At the HSE level, orthorhombic Co2GeMoSi2Ti3 (No. 44) (remark: doubtful: it includes the strain energy of another functional's geometry) shows a heat of formation of -0.61 eV per atom.
According to r²SCAN+D4, monoclinic C10H10F6IN2P (No. 12) ((100) in-plane biaxial strain of -1.5%) (remark: doubtful) has a direction-averaged hole mass mh (harmonic mean) of 1.726 m0.
According to TASK, tetragonal ordered Cd0.2Zn0.8Se (No. 119) has an electron effective mass m* of 0.16 m0.
At the PET-MAD-S 1.6 (machine-learned potential) level, ScHf2In3 (Cmmm) shows a bulk modulus B of 77 GPa.